DFT-r2SCAN gives NbCu in Cmcm a unscreened plasma energy of free electrons of 5.53 eV, a least unscreened plasma energy over polarisations of 3.55 eV, a lowest plasmon of 16.57 eV, a plasmonic quality −ε1/ε2 at 633 nm of 0.40, a sunlight absorbed by an opaque piece of 35 % and a daylight through a 10 nm film of 21 %. DFT-r2SCAN gives Y2Co2GeSiC in Cm a formation energy of -0.65 eV/atom. DFT-r2SCAN gives Ag2Au3Ga2 in C2/m a field gradient Vzz (Ag) of 4.08 ×10²¹ V/m², a field gradient's asymmetry (Ag) of 0.09, a field gradient Vzz (Ga) of 6.45 ×10²¹ V/m², a field gradient's asymmetry (Ga) of 0.54, a quadrupole coupling size (Ga) of 26.7 MHz and a highest NQR line (Ga) of 14.0 MHz. r2SCAN+rVV10 predicts that Sr6RhAu in C2/m has a reflectance (450 nm) of 49 %, a reflectance (550 nm) of 58 %, a reflectance (633 nm) of 61 % and a reflectance (650 nm) of 61 %.